one-shot HSE06 on r2SCAN+rVV10 orbitals and geometries predicts that a free-standing (101) slab of tetragonal (P42/nmc) ZrO₂ with 6 cation layers ((hkl) referred to 3.6 × 3.6 × 5.2 Å, 2 H₂O taken up on each face, 2 Y-for-Zr substitution and 1 O vacancy per 45 Å² cell, dopants in the middle layers) (remark: not checked against measurements) has a dissolution energy of bixbyite Y₂O₃ with displaced host cations forming monoclinic ZrO₂ of -0.056 eV per Y. r2SCAN molecular dynamics gives one impact of a neutral 25 eV Ne atom on surface obtained by adding 13.5 F atoms per nm² to pristine Si(100) with tilted dimers in p(2×2) order (perpendicular incidence, path 0.72 Å from F lying 1.0 Å above the top and 1.81 Å from Si lying 0.2 Å below the top, slab temperature 0 K, at the time of largest force on the projectile) (remark: one trajectory, not a mean) a force experienced by the projectile of 40.1 eV/Å, a projectile–F nearest-neighbor distance of 1.33 Å, a height of the topmost host atom minus that of the projectile of -1.90 Å and a projectile kinetic energy Ek of 12.60 eV. harmonic transition-state theory on r2SCAN+rVV10//rev-vdW-DF2 predicts that SiH₃CH₃* dissociation into SiH₂CH₃* and H* on Si-terminated NiSi₂(111) with 9.5 preadsorbed Cl atoms per nm² (cell cross-section 1.15 nm^2) (remark: the same calculation in rev-vdW-DF2 missed its lab check on clean surfaces' barriers; the surface itself rearranges; the layer rearranges into a higher form than its reference, and a lower one may exist) has a log₁₀ of the forward rate constant kf (s⁻¹) at 200 °C of -7.3, a log₁₀ of the forward rate constant kf (s⁻¹) at 300 °C of -4.1, a log₁₀ of the forward rate constant kf (s⁻¹) at 400 °C of -1.8, a log10 kb (s⁻¹ per site, unit coverages) at 300 °C of 3.8 and a log10 of the reactive uptake coefficient at 300 °C, excluding site blocking by the layer of -17.0. optB88-vdW//rev-vdW-DF2 gives CH₃CH₂OH* dissociation to CH₂CH₂OH* + H* on CH₃/Ru(0001) with 5.9 CH₃ species/nm² (cell cross-section 1.02 nm^2) (remark: the same calculation in rev-vdW-DF2 missed its lab check on clean surfaces' barriers; it binds differently on the clean surface) a coverage-induced shift of the transition-state energy from its clean-surface value, both relative to the gas phase of 0.34 eV. r2SCAN+rVV10 gives a surface Ga atom (bonded to 3 As, and to N of the adsorbate; 0.2 Å below the adsorbate-free surface's top heavy atom; one of 2 alike) beside intact adsorbed Zr(NMe2)4 on clean GaAs(110) (θ = 0.74 nm⁻²) a smallest bonded Ga–As distance of 2.45 Å, a largest bond length d(Ga–As) of 2.50 Å and a bond length between surface Ga and adsorbate N of 2.08 Å. r2SCAN+rVV10 predicts that polar orthorhombic (Pca21) Hf0.5Zr0.5O2 with Al on 6.25% of the cation sites and Cl on 3.12% of the anion sites (stress-free, one quasi-random Hf15Zr15Al2O62Cl2 cell, single domain, axis 1 the long one and 3 along the polarization as counted from fluorite) (remark: not checked against measurements) has an e33 of -1.90 C/m², an e31 of -2.67 C/m², an e32 of -2.10 C/m², an e15 of -0.47 C/m² and an e24 of 0.48 C/m². r2SCAN meta-GGA predicts that a complex of Al on the Zr site and F on the O site in HfZrO₄ (HZO) (No. 7) (polar orthorhombic phase, Hf and Zr in alternate (001) planes, charge -2, on the O site with 2 Zr at 2.04 to 2.16 Å and 1 Hf at 2.13 Å, atom: Al with 5 O at 1.90 to 1.99 Å and 1 F at 1.92 Å, part of the defect) has a net Bader charge on Al in the ground state of 2.53 e. HSE06 hybrid DFT gives Cu on the Si site in zinc-blende silicon carbide (3C polytype, q = 0, S = 3/2, ~Td) a net unpaired spin on all carbon atoms combined of 2.18 electrons, a net unpaired spin on all copper atoms combined of 0.67 electrons and a net unpaired spin on all silicon atoms combined of 0.15 electrons.